Calculated properties

[RPBE + harmonic transition-state theory on rescaled r2SCAN geometries and vibrations] W2C [P-31m], N migration by the interstitial mechanism, at rest N takes a site of C and pushes that atom out, in the fastest direction, within the (001) plane (remark: not checked against measurements; the lowest interstitial has a host atom off its site, which may take a high barrier to reach; in the undisturbed crystal it would dissolve less, bind to vacancies more strongly and perhaps move faster; one saddle of the network is mostly a move of host atoms, with an assumed prefactor; most of the impurity would be trapped at vacancies, so a measured diffusivity would be lower; reaching this path from the most stable site may cost more): log10 of the diffusion coefficient in m²/s at 100 °C = -20.4, log10 of the diffusion coefficient in m²/s at 400 °C = -14.5, log10 of the diffusion coefficient in m²/s at 800 °C = -11.9, activation energy for diffusion from the Arrhenius slope at 400 °C = 0.96 eV, log₁₀[D₀/(m² s⁻¹)] at 400 °C = -7.4
[r2SCAN+rVV10 + harmonic transition-state theory on rescaled r2SCAN geometries and vibrations] RuO2 [P42/mnm], interstitial argon diffusion, direction of minimum diffusivity, lying in the (001) plane (remark: not checked against measurements; run without spin, though r2SCAN would give the crystal moments; the small cell strains the interstitial, raising its energy; most of the impurity would be trapped at vacancies, so a measured diffusivity would be lower; reaching this path from the most stable site may cost more): log10 of the diffusion coefficient in m²/s at 100 °C = -24.6, log10 of the diffusion coefficient in m²/s at 400 °C = -16.8, log10 of the diffusion coefficient in m²/s at 800 °C = -13.2, activation energy for diffusion from the Arrhenius slope at 400 °C = 1.30 eV, log₁₀[D₀/(m² s⁻¹)] at 400 °C = -7.1